DFT results

gaseous SiF3(OMe), name: trifluoro(methoxy)silane
functional: binary-encounter-Bethe (BEB) theory on Hartree-Fock orbitals with an ωB97M-V threshold
remark: not checked against measurements
total electron-impact ionization cross section at 200 eV: 7.69 Å²
total electron-impact ionization cross section at 500 eV: 4.99 Å²
total electron-impact ionization cross section at 1000 eV: 3.15 Å²

gaseous NbF5(CO), name: carbonylpentafluoroniobium
functional: binary-encounter-Bethe (BEB) theory on Hartree-Fock orbitals with an ωB97M-V threshold
remark: not checked against measurements; its ionization threshold is unsure; Hartree-Fock's electronic state may differ from DFT's
total electron-impact ionization cross section at 200 eV: 9.34 Å²
total electron-impact ionization cross section at 500 eV: 6.31 Å²
total electron-impact ionization cross section at 1000 eV: 4.05 Å²

gaseous SiOF2, name: difluorooxosilicon
functional: binary-encounter-Bethe (BEB) theory on Hartree-Fock orbitals with an ωB97M-V threshold
remark: not checked against measurements
total electron-impact ionization cross section at 200 eV: 5.03 Å²
total electron-impact ionization cross section at 500 eV: 3.25 Å²
total electron-impact ionization cross section at 1000 eV: 2.05 Å²

gaseous AlOF2, name: difluorooxoaluminium
functional: binary-encounter-Bethe (BEB) theory on Hartree-Fock orbitals with an ωB97M-V threshold
remark: not checked against measurements
total electron-impact ionization cross section at 200 eV: 4.65 Å²
total electron-impact ionization cross section at 500 eV: 3.05 Å²
total electron-impact ionization cross section at 1000 eV: 1.94 Å²

gaseous SiH3F, name: fluorosilane
functional: binary-encounter-Bethe (BEB) theory on Hartree-Fock orbitals with an ωB97M-V threshold
remark: not checked against measurements
total electron-impact ionization cross section at 200 eV: 3.90 Å²
total electron-impact ionization cross section at 500 eV: 2.35 Å²
total electron-impact ionization cross section at 1000 eV: 1.44 Å²

gaseous NF2Cl, name: chlorodifluoroamine
functional: binary-encounter-Bethe (BEB) theory on Hartree-Fock orbitals with an ωB97M-V threshold
remark: not checked against measurements
total electron-impact ionization cross section at 200 eV: 5.45 Å²
total electron-impact ionization cross section at 500 eV: 3.48 Å²
total electron-impact ionization cross section at 1000 eV: 2.19 Å²

gaseous SnFCl3, name: trichlorofluorotin
functional: binary-encounter-Bethe (BEB) theory on Hartree-Fock orbitals with an ωB97M-V threshold
remark: not checked against measurements
total electron-impact ionization cross section at 200 eV: 9.51 Å²
total electron-impact ionization cross section at 500 eV: 5.60 Å²
total electron-impact ionization cross section at 1000 eV: 3.40 Å²

gaseous SnF4(OMe2), name: (dimethyl ether)tetrafluorotin
functional: binary-encounter-Bethe (BEB) theory on Hartree-Fock orbitals with an ωB97M-V threshold
remark: not checked against measurements
total electron-impact ionization cross section at 200 eV: 11.3 Å²
total electron-impact ionization cross section at 500 eV: 7.24 Å²
total electron-impact ionization cross section at 1000 eV: 4.55 Å²